First-principles data

## SnPbGe2Si20 (space group P1)
DFT-PBEsol results
ΔE_mix vs. Cm SnGeSi10 and Cm PbGeSi10: 0.038 meV atom⁻¹